First-principles data

Q: What does ωB97M-V//r²SCAN+rVV10 give for the etch step (*O)2Si(OH)2 + HF(g) + NH3(g) → (*O)SiF(OH)2 + *OH + NH3(g) (HF breaking the Si-O back bond, with NH3 as the proton's relay) on α-quartz SiO2(0001) with 9.7 geminal OH groups per nm² (1.44 nm² cell) (remark: r2SCAN+rVV10 missed its lab check on barriers; a better way to the gas may need less; a lower path may exist)?
A: The overall energy barrier, desorption included (largest energy rise from any state to any later state) is 1.56 eV.

Task: estimate the optB86b-vdW result for an antiparallel bilayer of PtSe2 in AbC CbA stacking (under a vertical pressure of 4 GPa, sites lettered from the bottom, anions in capitals) (remark: not checked against measurements; sensitive to the choice of valence shells).
Answer: total energy (enthalpy) minus that of the AbC AcB stacking 383.79 meV per unit cell and spacing of the atomic planes bounding the van der Waals gap 3.298 Å

Q: What does PBEsol ΔSCF on r²SCAN+rVV10 geometries give for a Si atom (in C3H9Si; bonded to 3 C, and to O of the surface) of the adsorbed product of the step O-H* + SiMe3(NMe2) → O-SiMe3* + HNMe2 on 4H-SiC(0001) with each outermost Si capped by one OH (coverage 1.02 per nm²) (remark: its lab check passed, but had no case like this; an idealized termination; the product may have lower forms)?
A: The Si 2p3/2 XPS peak position on a binding-energy scale zeroed at the adsorbate-free surface's vacuum level and calibrated with one measured line is 105.69 eV and the silicon 2p3/2 core-electron binding energy shift (ΔCEBE) from the same level in the substrate is 0.40 eV.

Task: estimate the HSE06 result for a Si vacancy with added H near the interface of HfO2/SiO2 on Si0.75Ge0.25(001) strained to Si (3.1 Å into the Si0.75Ge0.25 from interface 1, the upper (001) face of Si0.75Ge0.25 against SiO2) (remark: one site in one model; this method missed its lab check).
Answer: isotropic hyperfine coupling constant A_iso of the 29Si nucleus with the most spin density, charge state 0 -255.1 MHz

Task: estimate the scalar-relativistic PBE0 result for a pair of neutral Sn and Ta atoms in vacuum (lowest electronic state found, relative to the separate atoms) (remark: not checked against measurements; lacks spin-orbit coupling, which matters here).
Answer: V(r = 1.1 Å) 179.9 eV, V(r = 1.2 Å) 118.1 eV, V(r = 1.3 Å) 77.70 eV, V(r = 1.4 Å) 51.15 eV, V(r = 1.5 Å) 33.64 eV and V(r = 1.6 Å) 22.03 eV

Task: estimate the HSE06 (relaxed in HSE06) + transition-state theory with r²SCAN prefactors result for vacant O site in amorphous InGaZnO4 (3 K/ps quench) (168-atom sample no. 1) (remark: a learned potential made the glass; not checked against measurements; the highest saddle's energy is only estimated).
Answer: log10 D_eff [cm²/s] (T = 100 °C, EF = CBM, trapping at q = 0) -21.3, log10 D_eff [cm²/s] (T = 200 °C, EF = CBM, trapping at q = 0) -16.8, log10 D_eff [cm²/s] (T = 300 °C, EF = CBM, trapping at q = 0) -13.9 and log10 D_eff [cm²/s] (T = 400 °C, EF = CBM, trapping at q = 0) -12.0

Task: estimate the PBE0-D3(BJ) on r²SCAN+rVV10 geometries result for one He atom in vitreous Si3N4 (at one cell's lowest site, centred 2.7 Å from the nearest atom of the undisturbed glass, closest contact He to N 2.72 Å) (remark: not checked against measurements; a learned potential made the glass).
Answer: dissolution energy (referenced to the free gas, negative if favorable) 0.07 eV

Q: What does ωB97M-V/SMD//B3LYP-D4 give for Si–O bond cleavage in SiH2(OH)–OSiH3 (HSQ cluster model) by H2O in aqueous solution (3 further explicit waters, in pure water, an alternative to the lowest path found, associative path) (remark: this method missed its lab check; the vibrations don't confirm a saddle)?
A: The largest free energy barrier at 25 °C measured from the reactants or any preceding minimum is 86.4 kJ/mol.

Task: estimate the a collision-limit estimate on PBE0-D3(BJ) result for the gas-phase reaction AlMe3(NH3) → AlMe3 + NH3 (remark: not checked against measurements).
Answer: upper bound on log10(k∞/s⁻¹) at 200 °C 6.8, upper bound on log10(k∞/s⁻¹) at 300 °C 8.5 and upper bound on log10(k∞/s⁻¹) at 400 °C 9.8

Task: estimate the PBE0-D3(BJ)//ωB97X-D3(BJ) result for dissociative attachment (e + W(NO) → NO⁻ + W, gas phase) (remark: not checked against measurements; a ground state's spin is unsure).
Answer: thermochemical threshold at 0 K 2.87 eV

Task: estimate the LDA result for hexagonal wurtzite AlN having Ca on 12.5% of its cation sites and compensating vacancies on 4.17% of its N sites (stress-free, one quasi-random Al42Ca6N46 cell).
Answer: static k value perpendicular to the c-axis at fixed strain 9.78 and c-axis static dielectric constant, strain-clamped 11.84

Task: estimate the LAK + Landauer transport result for the Σ59 (3 3 10)[1-10] symmetric tilt grain boundary in bcc W (remark: the same calculation in r2SCAN missed its lab check).
Answer: resistance–area product (RA) 1.64 fΩ m², average electron reflection coefficient 55.5 % and Landauer–Büttiker conductance per unit area 0.3376 ×10¹⁵ S/m²